Calculations on BaZn(SeO3)2 in P2_1/c (calculated at 300 K) with r²SCAN yield a lattice thermal conductivity κL of an individual 100 nm crystallite along the a axis of 0.78 W/m·K, a b-axis κph within one 100 nm crystallite of 0.47 W/m·K and a κL along c in a single 100 nm grain of 0.70 W/m·K.
With r²SCAN, we obtain for Rb2Al2Si3O10 in Fdd2 (calculated at 300 K) a lattice thermal conductivity κL of an individual 100 nm crystallite along the a axis of 0.74 W/m·K, a b-axis κph within one 100 nm crystallite of 0.93 W/m·K and a κL along c in a single 100 nm grain of 1.8 W/m·K.
Calculations on Nb4Co5Bi5 intermetallic in I-4 (calculated at 300 K) with r²SCAN yield a lattice thermal conductivity κL of an individual 100 nm crystallite along the a axis of 3.4 W/m·K, a b-axis κph within one 100 nm crystallite of 3.4 W/m·K and a κL along c in a single 100 nm grain of 4.5 W/m·K.
With r²SCAN, we obtain for BaYInO4 (barium yttrium indium oxide) in P2_1/c (calculated at 300 K) a lattice thermal conductivity κL of an individual 100 nm crystallite along the a axis of 2.3 W/m·K, a b-axis κph within one 100 nm crystallite of 2.2 W/m·K and a κL along c in a single 100 nm grain of 2.4 W/m·K.